Calculated properties

r2SCAN molecular dynamics predicts that one impact of a neutral 5 eV F atom on clean (100) surface of TiN (incident along the normal, aimed at a point 0.1 Å from the highest Ti atom, on a line that passes 0.10 Å from Ti 0.2 Å below the top and 0.10 Å from N 2.2 Å below the top, slab at 0 K) (remark: not checked against measurements; one trajectory, not a mean) has an exit angle of the scattered F from the surface normal of 17 ° and a scattering angle θ of reflected fluorine (from the direction of incidence) of 163 °.